Relaxed structures from a DFT study of interstitial Pt in Al4Sb3As (P-43m)

They can include metastable forms and reference structures, such as a clean host or a free molecule. Learned potentials proposed many of the starting structures, and made any amorphous part.

A periodic cell (Al24As6PtSb18, charge +4), relaxed in r2SCAN+rVV10:
49
Lattice="-6.0351 -6.0351 6.0351 -6.0351 6.0351 6.0351 -6.0351 0 -12.0703" pbc="T T T"
Sb -9.022 -0.008 -9.028
Al -10.62 4.578 -7.475
Al -7.48 1.432 -7.428
Sb -9.111 -3.048 -5.99
As -6.019 0.006 -6.044
Sb -9.049 3.021 -6.001
Al -10.748 -4.676 -4.683
Al -13.472 -1.383 -4.611
Al -7.454 -1.401 -4.644
Al -10.675 1.436 -4.626
Al -4.62 1.446 -4.6
Sb -3.049 -0.016 -3.06
Sb -12.015 -3.043 -3.015
Pt -9.059 -3.028 -3.022
Sb -6.088 -3.035 -3.018
Sb -15.057 -0.014 -2.981
Sb -9.062 -0.041 -3.014
Sb -12.072 3.028 -3.021
Al -10.661 -1.401 -1.374
Al -4.628 -1.374 -1.415
Al -13.484 1.444 -1.436
Al -7.432 1.435 -1.405
Al -10.652 4.606 -1.442
Sb -8.993 -3.057 -0.059
As -12.09 0.011 0.021
As -6.004 0.047 0.036
Sb -9.054 3.026 -0.032
Al -7.421 -1.386 1.445
Al -10.62 1.439 1.404
Al -7.472 4.576 1.441
Al -13.489 -1.432 1.451
Al -4.555 1.471 1.483
Sb -12.064 -3.011 3.026
Sb -6.035 -3.041 3.018
Sb -9.077 -0.011 2.995
Sb -15.083 0.1 3.022
Sb -6.034 3.014 3.021
Al -7.513 -4.603 4.568
Al -10.573 -1.483 4.606
Al -4.654 -1.38 4.59
Al -7.513 1.47 4.558
Al -13.374 1.351 4.687
As -6.069 0.046 6.005
Sb -9.11 3.011 5.996
As -6.109 5.964 5.98
Sb -8.991 -3.03 6.075
As -11.979 -0.072 6.097
Al -10.584 1.441 7.509
Al -7.52 4.556 7.468

A periodic cell (Al24As6PtSb18, charge +2), relaxed in r2SCAN+rVV10:
49
Lattice="-6.0351 -6.0351 6.0351 -6.0351 6.0351 6.0351 -6.0351 0 -12.0703" pbc="T T T"
Al -7.494 -1.469 -10.582
Al -7.626 1.411 -7.388
Al -10.659 4.589 -7.439
As -6.072 0 -6.045
Sb -9.124 -3.042 -5.894
Sb -9.129 3.031 -5.933
Al -4.598 1.446 -4.676
Al -10.706 1.397 -4.555
Al -10.841 -4.556 -4.526
Al -7.34 -1.512 -4.541
Sb -2.983 0.041 -3.1
Sb -12.323 -3.03 -2.968
Pt -9.042 -3.008 -3.012
Sb -9.051 -0.109 -3.017
Sb -15.119 0.043 -2.932
Sb -12.076 3.021 -2.948
Al -10.755 -1.521 -1.487
Al -7.397 1.395 -1.473
Al -4.471 -1.393 -1.449
Al -13.505 1.448 -1.355
Al -10.625 4.639 -1.425
Sb -8.979 -3.038 -0.132
Sb -8.976 3.029 -0.097
As -12.031 -0.003 0.01
As -5.953 0.007 -0.024
As -0.066 -0.015 0.016
Al -13.509 -1.398 1.431
Al -7.39 -1.426 1.384
Al -10.478 1.408 1.355
Al -7.441 4.587 1.406
Al -4.575 1.455 1.48
Sb -12.061 -3.019 2.953
Sb -6.033 -3.032 3.021
Sb -9.002 -0.054 2.972
Sb -15.091 0.136 3.012
Sb -11.816 3.004 2.971
Sb -6.034 3.033 3.019
Sb -3.066 -0.055 3.068
Al -13.306 1.48 4.524
Al -7.497 -4.582 4.582
Al -10.608 -1.467 4.551
Al -7.491 1.455 4.56
Al -4.673 -1.425 4.662
Sb -9.071 -3.026 6.028
As -12.007 -0.013 6.019
Sb -9.033 3.008 6.046
As -6.115 0.009 6.064
Al -7.595 -1.392 7.489
Al -10.606 1.453 7.492

A periodic cell (Al24As6PtSb18, charge +2, atomic moments summing to 1.2 μB), relaxed in r2SCAN+rVV10:
49
Lattice="-6.0351 -6.0351 6.0351 -6.0351 6.0351 6.0351 -6.0351 0 -12.0703" pbc="T T T"
Sb -9.04 -0.005 -9.037
Al -10.627 4.586 -7.473
Al -7.484 1.424 -7.441
Sb -9.078 -3.035 -6.031
As -6.038 -0.014 -6.027
Sb -9.053 3.02 -6.024
Al -10.668 -4.627 -4.615
Al -7.484 -1.439 -4.597
Al -4.612 1.425 -4.586
Al -10.663 1.451 -4.618
Sb -12.067 -3.035 -3.015
Pt -9.053 -3.018 -3.009
Sb -15.082 -0.009 -3.001
Sb -9.053 0.018 -3.016
Sb -3.022 -0.008 -3.033
Sb -12.079 3.022 -3.018
Al -10.621 -1.441 -1.431
Al -4.598 -1.409 -1.425
Al -13.493 1.426 -1.446
Al -7.441 1.452 -1.412
Al -10.65 4.583 -1.429
Sb -9.025 -3.037 0
As -12.066 -0.014 -0.005
As -6.009 0.027 0.02
Sb -9.053 3.021 -0.006
Al -13.487 -1.455 1.434
Al -1.466 -1.457 1.442
Al -7.437 -1.409 1.447
Al -10.618 1.423 1.413
Al -7.473 4.587 1.44
Al -4.567 1.467 1.472
Sb -12.057 -3.014 3.024
Sb -6.033 -3.03 3.019
Sb -15.086 0.006 3.018
Sb -9.061 -0.005 3.005
Sb -12.069 3.008 3.012
Sb -6.035 3.024 3.018
Al -7.492 -4.59 4.585
Al -10.597 -1.456 4.597
Al -4.63 -1.409 4.593
Al -13.467 1.414 4.617
Al -7.499 1.467 4.569
As -12.039 -0.02 6.048
As -6.061 0.026 6.02
Sb -9.075 3.016 6.023
As -6.063 6.013 6.023
Sb -9.028 -3.021 6.051
Al -7.467 -1.413 7.467
Al -10.609 1.445 7.489

A periodic cell (Al24As6PtSb18), relaxed in r2SCAN+rVV10:
49
Lattice="-6.0351 -6.0351 6.0351 -6.0351 6.0351 6.0351 -6.0351 0 -12.0703" pbc="T T T"
Al -7.474 1.441 -7.5
Sb -9.048 -2.847 -6.102
As -6.03 0.036 -6.019
Sb -9.042 2.993 -6.046
Al -10.572 -4.628 -4.624
Al -7.467 -1.396 -4.571
Al -10.606 1.432 -4.603
Al -4.568 1.464 -4.58
Sb -12.053 -3.067 -3.078
Sb -12.08 3.012 -3.065
Sb -9.053 0.016 -2.992
Sb -3.027 -0.012 -3.017
Al -10.619 -1.515 -1.508
Al -4.62 -1.451 -1.457
Al -13.514 1.454 -1.501
Al -16.633 -1.426 -1.42
Al -7.485 1.468 -1.424
Al -10.72 4.518 -1.391
Sb -9.047 -2.997 0.012
As -11.939 -0.001 -0.021
As -6.035 0.015 0.006
As -0.013 0.006 -0.005
Sb -9.038 3.045 0.025
Pt -14.263 0.765 0.778
Al -7.486 -1.422 1.447
Al -1.464 -1.432 1.43
Al -13.504 -1.502 1.456
Al -10.58 1.457 1.469
Al -4.588 1.459 1.452
Al -7.459 4.604 1.465
Sb -6.072 -3.057 2.982
Sb -12.053 -3.018 3.038
Sb -9.031 0.008 3.05
Sb -3.029 -0.007 3.018
Sb -12.097 3 3.002
Sb -6.014 3.035 3.034
Sb -15.098 -0.073 3.191
Al -4.695 -1.427 4.517
Al -7.502 -4.603 4.589
Al -10.618 -1.435 4.601
Al -13.499 1.452 4.635
Al -7.474 1.48 4.6
Sb -9.056 -3.022 6.028
As -6.048 0.011 6.037
Sb -9.065 3.036 6.027
As -12.049 0.006 6.055
Al -7.476 -1.462 7.463
Al -10.599 1.443 7.474
Sb -9.046 -0.017 9.028

A periodic cell (Al24As6PtSb18, charge -2), relaxed in r2SCAN+rVV10:
49
Lattice="-6.0351 -6.0351 6.0351 -6.0351 6.0351 6.0351 -6.0351 0 -12.0703" pbc="T T T"
Al -7.469 1.374 -7.542
Sb -9.041 -2.833 -6.038
As -6.011 0.013 -6.036
Sb -9.051 2.812 -6.031
Al -10.642 -4.65 -4.644
Al -7.474 -1.361 -4.569
Al -10.663 1.362 -4.571
Al -4.58 1.457 -4.592
Sb -3.03 -0.035 -3.066
Sb -12.052 -3.03 -3.037
Sb -6.051 -3.018 -3.031
Sb -9.057 0.006 -2.96
Sb -12.064 3.019 -3.02
Al -4.6 -1.44 -1.457
Al -13.594 1.42 -1.533
Al -10.629 -1.466 -1.435
Al -7.473 1.467 -1.429
Al -10.632 4.545 -1.388
Al -16.119 -0.937 -0.936
Sb -9.04 -3.003 0.023
As -11.973 0.015 0.013
As -6.04 0.007 0.012
As -0.144 0.02 0.004
Sb -9.005 3.025 0.051
Pt -14.629 0.457 0.449
Al -13.614 -1.526 1.416
Al -7.482 -1.439 1.466
Al -10.578 1.445 1.46
Al -4.654 1.508 1.485
Al -7.386 4.518 1.518
Sb -3.042 -0.016 2.95
Sb -12.065 -3.005 3.014
Sb -6.029 -3.035 3.013
Sb -9.018 0.026 3.048
Sb -15.106 -0.015 3.186
Sb -5.821 3.172 3.177
Al -7.541 -4.605 4.539
Al -7.407 1.529 4.52
Al -10.616 -1.433 4.583
Al -4.612 -1.394 4.564
Al -13.51 1.458 4.625
Sb -9.088 -3.052 5.994
As -12.084 -0.013 6.032
As -6.085 -0.008 6.014
Sb -9.065 3.005 5.984
Al -7.481 -1.507 7.416
Al -10.645 1.45 7.413
Al -7.516 4.551 7.46
Sb -9.041 -0.005 8.867

A periodic cell (Al24As6PtSb18, charge -1, atomic moments summing to 0.4 μB), relaxed in r2SCAN+rVV10:
49
Lattice="-6.0351 -6.0351 6.0351 -6.0351 6.0351 6.0351 -6.0351 0 -12.0703" pbc="T T T"
Al -7.464 1.389 -7.533
Sb -9.054 -2.891 -6.059
As -6.023 -0.001 -6.038
Sb -9.015 2.865 -6.011
Al -10.661 -4.637 -4.636
Al -7.474 -1.408 -4.573
Al -10.645 1.383 -4.586
Al -4.581 1.444 -4.599
Sb -3.031 -0.028 -3.057
Sb -12.052 -3.029 -3.034
Sb -6.039 -3.015 -3.022
Sb -9.049 0.005 -2.986
Sb -12.045 3.035 -3.043
Al -10.617 -1.473 -1.453
Al -13.537 1.46 -1.535
Al -4.6 -1.425 -1.445
Al -7.471 1.46 -1.433
Al -10.629 4.543 -1.397
Al -16.275 -1.062 -1.056
Sb -9.044 -3.013 0.012
As -11.997 0.006 -0.007
As -6.037 0.022 0.026
As -0.146 0.035 0.013
Sb -9.005 3.021 0.046
Pt -14.652 0.408 0.423
Al -1.493 -1.473 1.435
Al -13.537 -1.539 1.459
Al -7.488 -1.436 1.456
Al -10.594 1.45 1.459
Al -4.637 1.515 1.504
Al -7.398 4.538 1.52
Sb -12.026 -3.017 3.04
Sb -6.049 -3.036 3.005
Sb -9.014 0.035 3.04
Sb -3.044 -0.011 2.982
Sb -15.1 -0.026 3.138
Sb -5.836 3.185 3.188
Al -7.551 -4.587 4.547
Al -7.414 1.534 4.542
Al -10.597 -1.416 4.598
Al -4.633 -1.418 4.554
Al -13.505 1.456 4.605
Sb -9.08 -3.031 6.024
As -12.084 -0.01 6.034
As -6.071 -0.004 6.015
Sb -9.073 3.012 5.999
Al -7.473 -1.489 7.439
Al -10.648 1.452 7.43
Sb -9.024 0.025 8.917

A periodic cell (Al24As6PtSb18, charge +1, atomic moments summing to 0.5 μB), relaxed in r2SCAN+rVV10 with forces of up to 0.21 eV/Å left:
49
Lattice="-6.0351 -6.0351 6.0351 -6.0351 6.0351 6.0351 -6.0351 0 -12.0703" pbc="T T T"
Al -7.5 1.422 -7.491
Sb -9.033 -2.848 -6.109
Sb -9.07 2.995 -6.067
As -12.074 -0.007 -6.024
As -6.051 0.045 -6.001
Al -10.612 -4.595 -4.733
Al -13.491 -1.494 -4.603
Al -7.464 -1.403 -4.551
Al -10.612 1.434 -4.601
Al -4.592 1.488 -4.576
Sb -12.043 -3.11 -3.055
Sb -9.047 0.03 -3.005
Sb -3.041 0.004 -3.03
Sb -12.093 2.993 -3.049
Al -10.605 -1.504 -1.537
Al -4.606 -1.44 -1.456
Al -13.544 1.439 -1.476
Al -7.492 1.464 -1.416
Al -10.764 4.538 -1.39
Sb -9.06 -2.993 0.01
As -11.942 -0.003 -0.001
As -6.034 0.016 -0.001
Sb -9.047 3.071 0.001
Pt -14.276 0.772 0.902
Al -13.452 -1.533 1.355
Al -1.465 -1.451 1.431
Al -7.47 -1.428 1.439
Al -4.594 1.462 1.44
Al -10.568 1.475 1.476
Al -7.469 4.606 1.47
Sb -6.069 -3.068 2.979
Sb -9.018 0.008 3.03
Sb -3.028 -0.008 3
Sb -12.081 3.005 3.016
Sb -6.032 3.019 3.023
Sb -12.075 -2.988 3.064
Sb -15.05 -0.056 3.249
Al -4.702 -1.416 4.489
Al -7.517 -4.598 4.579
Al -10.604 -1.41 4.602
Al -7.467 1.461 4.606
Al -13.434 1.471 4.692
Sb -9.059 -3.016 6.022
Sb -9.059 3.029 6.016
As -6.068 6.021 6.001
As -12.023 0 6.09
Al -10.57 1.446 7.488
Sb -9.03 -0.038 9.03
Al -10.619 -1.434 10.616

A periodic cell (Al24As6PtSb18, charge +3, atomic moments summing to 0.6 μB), relaxed in r2SCAN+rVV10:
49
Lattice="-6.0351 -6.0351 6.0351 -6.0351 6.0351 6.0351 -6.0351 0 -12.0703" pbc="T T T"
Sb -9.058 -0.027 -9.017
Al -10.638 4.583 -7.461
Al -7.544 1.418 -7.407
As -6.044 -0.004 -6.041
Sb -9.085 3.027 -5.975
Sb -9.115 -3.044 -5.947
Al -10.783 -4.624 -4.609
Al -7.409 -1.457 -4.584
Al -10.691 1.423 -4.596
Al -4.615 1.445 -4.635
Sb -3.015 0.015 -3.078
Sb -12.162 -3.041 -2.998
Pt -9.059 -3.005 -3.013
Sb -9.053 -0.052 -3.015
Sb -15.089 0.016 -2.959
Sb -12.074 3.027 -2.988
Al -10.695 -1.456 -1.443
Al -4.548 -1.386 -1.434
Al -13.492 1.445 -1.397
Al -7.414 1.422 -1.432
Al -10.638 4.618 -1.432
Sb -8.989 -3.048 -0.086
Sb -9.021 3.026 -0.055
As -12.06 -0.002 0.011
As -5.98 0.024 0.005
Al -13.499 -1.418 1.44
Al -7.408 -1.406 1.417
Al -10.557 1.419 1.382
Al -7.459 4.582 1.426
Al -4.57 1.459 1.48
Sb -12.064 -3.012 2.995
Sb -6.033 -3.037 3.018
Sb -9.041 -0.029 2.986
Sb -15.088 0.11 3.018
Sb -11.974 3 3
Sb -6.034 3.022 3.019
Al -7.503 -4.59 4.577
Al -10.59 -1.472 4.581
Al -4.66 -1.403 4.622
Al -13.353 1.412 4.612
Al -7.497 1.46 4.561
As -6.089 0.024 6.035
Sb -9.068 3.008 6.019
As -6.103 5.992 6.012
Sb -9.035 -3.03 6.054
As -11.996 -0.043 6.058
Al -7.515 -1.39 7.476
Al -10.597 1.447 7.496
Al -7.507 4.564 7.493

A periodic cell (Al24As6PtSb18, charge +2), relaxed in r2SCAN+rVV10:
49
Lattice="-6.0351 -6.0351 6.0351 -6.0351 6.0351 6.0351 -6.0351 0 -12.0703" pbc="T T T"
Sb -9.08 -0.096 -8.993
Al -10.68 -1.47 -7.395
Al -7.61 1.381 -7.385
Al -10.637 4.554 -7.426
As -6.026 -0.022 -6.066
Sb -9.086 -3.082 -5.885
Sb -9.1 3.003 -5.922
Al -4.563 1.411 -4.672
Al -7.29 -1.518 -4.559
Al -10.679 1.361 -4.554
Al -10.804 -4.58 -4.517
Al -13.502 4.535 -4.539
Sb -2.96 0.001 -3.09
Sb -12.309 -3.073 -2.973
Pt -8.859 -3.034 -3.002
Sb -9.007 -0.133 -3.018
Sb -15.098 0.011 -2.918
Sb -12.045 2.988 -2.946
Al -10.703 -1.587 -1.525
Al -7.366 1.37 -1.468
Al -4.457 -1.436 -1.446
Al -10.58 4.607 -1.439
Al -13.466 1.41 -1.349
Sb -8.939 -3.069 -0.116
Sb -8.947 3.002 -0.091
As -11.978 -0.059 -0.018
As -5.929 -0.028 -0.019
Al -10.456 1.368 1.34
Al -7.363 -1.453 1.401
Al -13.467 -1.423 1.424
Al -7.414 4.547 1.424
Al -4.553 1.415 1.489
Sb -6.013 -3.07 3.034
Sb -12.029 -3.049 2.951
Sb -8.98 -0.074 2.978
Sb -15.048 0.114 3.004
Sb -11.802 2.955 2.974
Sb -6.009 2.991 3.034
Al -10.574 -1.507 4.55
Al -7.472 -4.624 4.596
Al -13.271 1.426 4.559
Al -7.466 1.417 4.578
Sb -9.051 -3.065 6.037
As -11.968 -0.061 6.039
As -6.091 -0.036 6.077
Sb -9.009 2.976 6.055
As -6.071 5.989 6.064
Al -7.583 -1.429 7.5
Al -10.581 1.422 7.504

A periodic cell (Al24As6PtSb18, charge +1, atomic moments summing to 0.6 μB), relaxed in r2SCAN+rVV10 with forces of up to 0.11 eV/Å left:
49
Lattice="-6.0351 -6.0351 6.0351 -6.0351 6.0351 6.0351 -6.0351 0 -12.0703" pbc="T T T"
Al -7.626 1.467 -7.462
Al -10.63 -1.471 -7.438
Sb -9.116 -3.096 -5.986
As -12.07 -0.015 -6.003
As -6.294 -0.026 -5.994
As -12.08 6.003 -6.01
Sb -9.107 3.036 -5.945
Al -4.678 1.322 -4.683
Al -13.514 -1.475 -4.582
Al -13.509 4.561 -4.555
Al -10.693 -4.611 -4.511
Al -7.627 -1.504 -4.519
Al -10.668 1.44 -4.523
Sb -2.955 -0.047 -3.086
Sb -12.138 -3.049 -2.961
Sb -15.047 -0.021 -2.988
Sb -5.956 2.958 -3.028
Sb -9.12 -0.017 -2.934
Sb -12.071 3.031 -2.933
Al -4.571 -1.475 -1.49
Al -7.453 1.442 -1.469
Al -10.69 -1.496 -1.401
Al -16.641 -1.436 -1.412
Al -13.51 1.428 -1.39
Al -10.727 4.659 -1.305
Sb -9.033 -3.077 -0.002
As -6.016 -0.027 -0.043
Sb -9.028 3.02 0.003
As -12.088 -0.03 0.069
Al -7.417 -1.496 1.433
Al -4.574 1.398 1.418
Al -7.32 4.537 1.423
Al -13.5 -1.496 1.534
Al -10.61 1.424 1.463
Sb -5.975 -3.041 3.005
Sb -8.982 -0.019 2.978
Sb -3.053 -0.046 3.019
Sb -12.061 3.019 2.98
Sb -5.95 2.978 3.035
Sb -15.092 -0.018 3.11
Al -10.506 -1.511 4.54
Al -7.422 -4.6 4.554
Al -13.362 1.427 4.612
Al -7.441 1.428 4.585
Sb -9.005 -3.081 6.027
As -11.884 -0.045 6.014
Sb -9.006 3.024 6.001
Pt -14.945 0.003 6.065
Al -10.525 1.448 7.486

A periodic cell (Al24As6PtSb18), relaxed in r2SCAN+rVV10 with forces of up to 0.21 eV/Å left:
49
Lattice="-6.0351 -6.0351 6.0351 -6.0351 6.0351 6.0351 -6.0351 0 -12.0703" pbc="T T T"
Al -7.481 1.443 -7.491
Sb -9.051 -3.033 -6.085
As -6.084 -0.062 -6.054
Sb -9.062 3.005 -6.052
Al -10.704 1.437 -4.687
Al -10.599 -4.579 -4.584
Al -7.53 -1.487 -4.574
Al -4.662 1.333 -4.584
Al -13.486 4.603 -4.598
Sb -9.055 0.163 -3.051
Sb -12.081 -3.025 -3.036
Sb -2.983 0.01 -3.019
Sb -12.052 3.011 -3.04
Pt -8.319 -2.326 -2.342
Al -10.586 -1.485 -1.488
Al -13.51 1.437 -1.49
Al -10.607 4.571 -1.458
Al -4.527 -1.436 -1.435
Al -7.431 1.494 -1.434
As -12.083 -0.056 -0.072
As -18.086 0.012 -0.01
As -6.026 -0.013 -0.025
Sb -9.039 3.021 0.005
Sb -9.095 -3.047 0.147
Al -10.608 1.348 1.332
Al -13.52 -1.469 1.429
Al -4.581 1.442 1.418
Al -7.464 4.601 1.434
Al -7.453 -1.439 1.456
Sb -12.038 -3.009 2.992
Sb -6.005 -3.021 2.995
Sb -15.071 -0.016 3.01
Sb -9.036 0.016 2.997
Sb -3.004 0.007 2.991
Sb -11.877 2.993 2.96
Sb -6.012 3.027 2.992
Al -7.45 -4.57 4.578
Al -4.566 -1.451 4.551
Al -10.611 -1.425 4.563
Al -13.506 1.477 4.555
Al -7.478 1.476 4.558
Sb -9.059 -3.02 5.998
As -12.074 0.021 6.003
As -6.068 -0.038 5.971
Sb -9.02 3.021 6.051
Al -7.493 -1.473 7.455
Al -10.612 1.441 7.455
Sb -9.048 -0.012 9.019
Al -10.613 -1.439 10.611

A periodic cell (Al24As6PtSb18, charge +2), relaxed in r2SCAN+rVV10 with forces of up to 0.22 eV/Å left:
49
Lattice="-6.0351 -6.0351 6.0351 -6.0351 6.0351 6.0351 -6.0351 0 -12.0703" pbc="T T T"
As -6.04 -0.003 -12.043
Al -7.296 1.425 -7.547
Sb -9.006 2.97 -6.214
Sb -8.991 -3.042 -6.134
As -5.969 -0.049 -6.059
Al -10.497 -4.636 -4.663
Al -10.64 1.414 -4.696
Al -7.446 -1.476 -4.643
Al -4.568 1.424 -4.6
Al -13.428 -1.572 -4.535
Sb -11.857 -3.065 -3.055
Sb -9.018 0.018 -3.116
Sb -12.069 2.977 -3.092
Sb -6.051 2.974 -3.057
Sb -3.05 0.002 -2.964
Al -10.519 -1.424 -1.482
Al -13.446 1.367 -1.479
Al -7.499 1.432 -1.473
Al -10.612 4.538 -1.504
Al -4.623 -1.485 -1.438
Sb -9.039 -3.051 -0.02
As -6.102 -0.054 -0.009
As -11.998 -0.028 -0.045
Sb -9.077 2.981 -0.025
Al -13.456 -1.456 1.352
Al -1.463 -1.451 1.425
Al -7.583 4.606 1.426
Al -7.51 -1.497 1.468
Al -10.618 1.425 1.455
Al -4.779 1.42 1.469
Sb -15.049 -0.081 2.953
Sb -9.101 -0.071 3.043
Sb -3.022 0.079 3.019
Sb -12.077 2.996 2.997
Pt -3.353 3.053 2.983
Sb -6.06 -3.046 3.06
Sb -6.277 2.967 3.053
Al -13.537 1.423 4.539
Al -10.73 -1.447 4.604
Al -4.607 -1.448 4.592
Al -4.774 4.561 4.554
Al -7.5 -4.611 4.65
Al -7.601 1.351 4.673
As -6.076 -0.062 6.034
As -12.149 -0.019 6.037
Sb -9.149 -3.036 6.118
Sb -9.119 2.991 6.094
Al -10.712 1.383 7.486
Sb -9.07 -0.109 9.031

A periodic cell (Al24As6PtSb18, charge +1, atomic moments summing to 0.6 μB), relaxed in r2SCAN+rVV10 with forces of up to 0.13 eV/Å left:
49
Lattice="-6.0351 -6.0351 6.0351 -6.0351 6.0351 6.0351 -6.0351 0 -12.0703" pbc="T T T"
Sb -8.966 -0.017 -9.127
Al -7.385 1.461 -7.526
Sb -8.973 -2.991 -6.079
Sb -8.971 2.973 -6.052
As -6.009 -0.011 -6.028
Al -10.494 -4.57 -4.599
Al -13.425 -1.475 -4.6
Al -7.435 -1.454 -4.571
Al -10.575 1.415 -4.628
Al -13.338 4.551 -4.602
Al -4.622 1.444 -4.529
Sb -14.998 0.001 -3.063
Sb -11.972 -3.021 -3.044
Sb -9.049 -0.027 -3.028
Sb -11.956 2.989 -3.007
Sb -6.065 3 -2.971
Sb -6.002 -2.99 -2.947
Sb -2.997 0.001 -2.934
Al -16.517 -1.491 -1.496
Al -13.446 1.442 -1.46
Al -10.591 -1.449 -1.418
Al -7.585 1.48 -1.433
Al -10.57 4.614 -1.428
Al -4.662 -1.364 -1.316
Sb -9.081 -3.076 0.032
As -17.9 -0.035 -0.015
As -12.037 0.001 0.019
As -6.261 -0.013 0.04
Pt -2.871 0.036 0.011
Sb -9.07 3.055 0.078
Al -13.477 -1.46 1.443
Al -4.657 1.359 1.351
Al -7.597 -1.491 1.511
Al -10.634 1.459 1.495
Al -7.436 4.559 1.529
Sb -6.003 -3.005 2.985
Sb -15.015 -0.003 3.031
Sb -5.94 2.976 3.013
Sb -9.095 0.001 3.089
Al -4.542 -1.456 4.537
Al -7.303 -4.596 4.616
Al -10.661 -1.476 4.626
Al -13.479 1.445 4.63
Al -7.433 1.451 4.568
Sb -9.006 -3.05 6.029
As -5.988 -0.013 5.988
Sb -9.001 3.04 6.041
As -12.063 -0.01 6.095
Al -10.592 1.444 7.491

A periodic cell (Al24As6PtSb18, charge +1, atomic moments summing to 0.5 μB), relaxed in r2SCAN+rVV10 with forces of up to 0.11 eV/Å left:
49
Lattice="-6.0351 -6.0351 6.0351 -6.0351 6.0351 6.0351 -6.0351 0 -12.0703" pbc="T T T"
Al -7.446 -1.386 -10.598
Sb -8.996 0.073 -9.028
Al -7.471 1.403 -7.307
Sb -9.021 -3.003 -6.182
As -12.031 -5.97 -6.011
As -12.056 0.04 -6.024
As -5.972 -0.04 -5.984
Sb -9.055 3.076 -6.016
Al -10.646 1.516 -4.598
Al -10.604 -4.564 -4.512
Al -7.438 -1.448 -4.507
Al -4.569 1.459 -4.539
Pt -9.866 -2.196 -3.782
Sb -12.274 -3.041 -3.019
Sb -2.975 0.041 -2.974
Sb -15.082 0.072 -2.992
Sb -8.943 0.206 -3.038
Sb -6.039 3.02 -2.991
Sb -12.054 3.066 -2.991
Al -10.528 -1.45 -1.459
Al -16.644 -1.391 -1.44
Al -4.529 -1.425 -1.418
Al -13.392 1.395 -1.439
Al -10.559 4.595 -1.441
Al -7.371 1.474 -1.28
As -11.989 -0.035 0.009
Sb -9.023 3.046 0.047
Sb -9.026 -2.997 0.051
As -5.959 -0.014 0.081
Al -13.493 -1.434 1.465
Al -7.478 -1.412 1.493
Al -10.587 1.462 1.468
Al -4.556 1.51 1.487
Al -7.452 4.638 1.476
Sb -6.024 -2.98 3.034
Sb -15.036 0.026 3.043
Sb -6.02 3.065 3.042
Sb -9.037 0.035 3.055
Sb -12.013 3.029 3.064
Al -7.455 -4.53 4.628
Al -10.636 -1.407 4.594
Al -4.598 -1.367 4.562
Al -13.492 1.489 4.625
Al -7.465 1.498 4.611
Sb -9.063 -2.968 6.031
As -12.051 0.039 6.06
Sb -9.011 3.061 6.081
Al -7.528 -1.365 7.453
Al -10.614 1.502 7.491

A periodic cell (Al24As6PtSb18), relaxed in r2SCAN+rVV10 with forces of up to 0.12 eV/Å left:
49
Lattice="-6.0351 -6.0351 6.0351 -6.0351 6.0351 6.0351 -6.0351 0 -12.0703" pbc="T T T"
As -6.056 0.011 -12.024
Al -7.51 -1.423 -10.581
Sb -9.056 0.017 -8.989
Al -10.634 -1.431 -7.436
Al -7.495 1.482 -7.441
Sb -9.074 -3.019 -6.012
As -12.081 0.007 -5.991
As -6.073 0.005 -6.006
Sb -9.091 3.029 -6.008
Al -7.501 -1.46 -4.57
Al -10.634 1.442 -4.565
Al -4.593 1.426 -4.575
Al -10.645 -4.568 -4.549
Al -13.516 -1.437 -4.537
Sb -12.065 -2.993 -2.961
Sb -9.066 0.001 -3.012
Sb -3.036 0.019 -2.964
Sb -12.12 2.989 -3.011
Sb -6.047 3.02 -3.032
Al -4.598 -1.5 -1.461
Al -7.49 1.476 -1.476
Al -10.728 4.605 -1.475
Al -10.607 -1.412 -1.378
Al -13.566 1.437 -1.426
Sb -9.058 -3.045 0.031
As -12.126 0.005 0.022
As -5.938 0.004 0.017
Sb -9.064 3.18 -0.017
Pt -8.347 0.679 0.721
Al -10.627 1.413 1.444
Al -7.491 -1.505 1.522
Al -13.561 -1.438 1.466
Al -4.571 1.462 1.503
Al -7.485 4.634 1.505
Sb -15.122 -0.001 3.046
Sb -12.075 2.985 3.006
Sb -6.068 3.012 3.045
Sb -6.031 -3.025 3.08
Sb -9.087 -0.039 3.217
Al -7.506 -4.575 4.645
Al -13.532 1.44 4.602
Al -4.628 4.592 4.616
Al -10.714 -1.505 4.666
Al -7.485 1.468 4.661
Sb -9.057 -2.997 6.093
As -12.088 0.027 6.081
Sb -9.068 3.038 6.086
Al -10.629 1.459 7.516
Sb -9.085 -0.01 9.076

A periodic cell (Al24As6PtSb18), relaxed in r2SCAN+rVV10:
49
Lattice="-6.0351 -6.0351 6.0351 -6.0351 6.0351 6.0351 -6.0351 0 -12.0703" pbc="T T T"
Sb -9.024 0.008 -9.046
Al -7.451 1.459 -7.483
Al -10.604 -1.34 -7.395
Sb -9.048 3.022 -6.06
Sb -9.046 -2.989 -6.028
As -6.007 0.022 -6.025
Al -10.619 -4.576 -4.607
Al -13.515 -1.455 -4.585
Al -7.455 -1.438 -4.588
Al -10.613 1.48 -4.584
Al -4.544 1.458 -4.584
Sb -12.049 -3.005 -3.02
Sb -3.041 -0.181 -2.994
Sb -15.072 -0.008 -3.013
Sb -9.055 0.001 -3.034
Sb -12.063 3.045 -3.022
Sb -6.041 3.005 -3.038
Al -7.482 1.44 -1.464
Al -13.528 1.488 -1.461
Al -10.698 -1.347 -1.45
Al -10.618 4.606 -1.444
Al -4.669 -1.452 -1.348
Sb -9.058 -2.98 -0.173
As -12.106 0.058 0.028
Sb -9.043 3.014 -0.033
As -6.079 0.015 0.05
Al -13.524 -1.458 1.437
Al -1.437 -1.434 1.43
Al -10.596 1.474 1.447
Al -7.449 4.551 1.411
Al -7.497 -1.478 1.468
Al -4.566 1.441 1.457
Pt -8.334 -3.745 2.301
Sb -5.852 -2.978 3.036
Sb -15.093 -0.008 2.991
Sb -9.054 0.007 3.017
Sb -12.05 3.026 3.015
Sb -6.01 3.015 3.008
Al -13.49 1.415 4.542
Al -7.48 -4.565 4.551
Al -10.609 -1.474 4.569
Al -7.486 1.472 4.566
As -6.042 -6.012 6.007
Sb -9.041 -3.024 6.042
As -12.064 -0.007 6.024
Sb -9.045 3.021 6.032
As -6.068 0.054 6.067
Al -10.59 1.419 7.457
Al -10.624 -1.435 10.62
